Calculated properties

Within PET-OMAD-S+D3(BJ) (machine-learned potential), In<sub>2</sub>ScN<sub>3</sub> in Cmc2<sub>1</sub> is found to have an energy of formation of -0.65 eV/atom.

Within TPSS, Sr<sub>2</sub>ZrTiO<sub>6</sub> in P4/mmm is found to have an energy of formation of -3.27 eV/atom.

ThVB<sub>4</sub> in Cmmm was studied in GGA-PBEsol, where its energy of formation equals -0.71 eV/atom.

Sb<sub>2</sub>Ga<sub>2</sub>N<sub>3</sub>As in Cm was studied in DFT-LDA, where its energy of formation equals -0.02 eV/atom.

Within MACE-MPA-0 (machine-learned potential), Ni4Mn3Al in Im-3m is found to have an energy of formation of -0.23 eV/atom.

Within DFT-LDA, CdSn<sub>3</sub>O<sub>4</sub> in Cm (remark: doubtful: it includes the strain energy of another functional's geometry) is found to have an energy of formation of -1.26 eV/atom.

Within GGA-PBEsol, SnGe<sub>2</sub>SiO<sub>8</sub> in P2/m is found to have an energy of formation of -1.97 eV/atom.

Ga<sub>2</sub>AlSbAs<sub>2</sub> in Imm2 was studied in GGA-PBE, where its energy of formation equals -0.28 eV/atom.